DFT results

Formula & Symmetry & Case & Theory & Remark & Result \\
\hline
SrLa$_2$AlC & P4/mmm & keeping the SrLa$_2$AlO lattice & r2SCAN & - & resistivity times mean free path, ρλ (along c) 16.91 10⁻¹⁶ Ω m² \\
In (indium metal) & R$\bar{3}$m & - & r2SCAN & - & resistivity times mean free path, ρλ (along c) 7.154 10⁻¹⁶ Ω m² \\
Lu2AuO2 & I4/mmm & - & r2SCAN & doubtful: two programs disagree under PBEsol & resistivity times mean free path, ρλ (along c) 1697 10⁻¹⁶ Ω m² \\
AlB2-type scandium diboride & - & - & r2SCAN & - & resistivity times mean free path, ρλ (along c) 12.13 10⁻¹⁶ Ω m² \\
ScZr$_2$ & I4/mmm & - & r2SCAN & - & resistivity times mean free path, ρλ (along c) 12.01 10⁻¹⁶ Ω m² \\
YNi$_2$GeP & I4mm & keeping the YRu$_2$GeP lattice & PBEsol & - & resistivity times mean free path, ρλ (along c) 9.651 10⁻¹⁶ Ω m² \\
Pd$_5$Ag & P4/mmm & - & PBEsol & - & resistivity times mean free path, ρλ (along c) 12.21 10⁻¹⁶ Ω m² \\
NiRu$_2$Al$_3$ & P$\bar{3}$m1 & - & PBEsol & - & resistivity times mean free path, ρλ (along c) 17.21 10⁻¹⁶ Ω m² \\
BaLaSn$_2$Ge$_2$ & P$\bar{3}$m1 & - & r2SCAN & - & resistivity times mean free path, ρλ (along c) 71.47 10⁻¹⁶ Ω m² \\
AgAl5 & P4/mmm & - & PBEsol & - & resistivity times mean free path, ρλ (along c) 10.30 10⁻¹⁶ Ω m² \\
BaZn$_2$GaSn & I4mm & - & r2SCAN & - & resistivity times mean free path, ρλ (along c) 19.08 10⁻¹⁶ Ω m² \\
TaRu$_3$Si$_2$ & P4/mmm & - & PBEsol & - & resistivity times mean free path, ρλ (along c) 34.91 10⁻¹⁶ Ω m² \\
Zr$_2$PdGa & P4/mmm & - & r²SCAN+D3(BJ) & - & resistivity times mean free path, ρλ (along c) 20.30 10⁻¹⁶ Ω m² \\
TaGe$_2$ (tantalum digermanide) & I4/mcm & - & r2SCAN & - & resistivity times mean free path, ρλ (along c) 9.682 10⁻¹⁶ Ω m² \\
TiAgAl3 & P3m1 & - & r2SCAN & - & resistivity times mean free path, ρλ (along c) 8.504 10⁻¹⁶ Ω m² \\
NiGe & P6/mmm & - & PBEsol & - & resistivity times mean free path, ρλ (along c) 6.750 10⁻¹⁶ Ω m²; energy relative to the Pnma structure 95.37 meV/atom \\
Ta$_2$W$_3$Ni & R$\bar{3}$m & - & r2SCAN & - & resistivity times mean free path, ρλ (along c) 11.14 10⁻¹⁶ Ω m² \\
CuGaGe & P4/nmm & - & r2SCAN & - & resistivity times mean free path, ρλ (along c) 9.979 10⁻¹⁶ Ω m² \\
YTi$_2$ & R$\bar{3}$m & - & r2SCAN & - & resistivity times mean free path, ρλ (along c) 24.51 10⁻¹⁶ Ω m² \\
Ta$_3$W$_2$Mo & P3m1 & - & r2SCAN & - & resistivity times mean free path, ρλ (along c) 7.753 10⁻¹⁶ Ω m² \\
BaCu2GaGe & I-4m2 & - & r2SCAN & - & resistivity times mean free path, ρλ (along c) 30.21 10⁻¹⁶ Ω m² \\
NbSi$_2$C$_3$ & P3m1 & - & EV93 & - & resistivity times mean free path, ρλ (along c) 17.68 10⁻¹⁶ Ω m² \\
AlB$_2$ (aluminium diboride) & P6/mmm & - & r²SCAN+D3(BJ) & - & resistivity times mean free path, ρλ (along c) 6.782 10⁻¹⁶ Ω m² \\
Mg$_5$Ni & P4/mmm & - & r2SCAN & - & resistivity times mean free path, ρλ (along c) 11.86 10⁻¹⁶ Ω m² \\
BaNbAuAs$_2$ & I$\bar{4}$m2 & keeping the BaNbNiAs$_2$ lattice & PBEsol & - & resistivity times mean free path, ρλ (along c) 27.87 10⁻¹⁶ Ω m² \\
CuPdNi$_2$Ge$_2$ & P4mm & - & PBEsol & - & resistivity times mean free path, ρλ (along c) 16.22 10⁻¹⁶ Ω m² \\
Y3Zn2Ga & P4/mmm & - & r2SCAN & - & resistivity times mean free path, ρλ (along c) 19.57 10⁻¹⁶ Ω m² \\
Ti$_4$Cu & I4/mmm & - & r2SCAN & - & resistivity times mean free path, ρλ (along c) 14.30 10⁻¹⁶ Ω m² \\
La2Pd2SiAs & P-6m2 & - & r2SCAN & - & resistivity times mean free path, ρλ (along c) 491.8 10⁻¹⁶ Ω m² \\
Mg$_3$PtAu$_2$ & P4/mmm & - & PBEsol & - & resistivity times mean free path, ρλ (along c) 12.25 10⁻¹⁶ Ω m² \\
Nb3Cu2Al & P4/mmm & - & r2SCAN & - & resistivity times mean free path, ρλ (along c) 50.14 10⁻¹⁶ Ω m² \\
TaNb$_4$ & I4/mmm & keeping the TaMo$_4$ lattice & r2SCAN & - & resistivity times mean free path, ρλ (along c) 4.379 10⁻¹⁶ Ω m² \\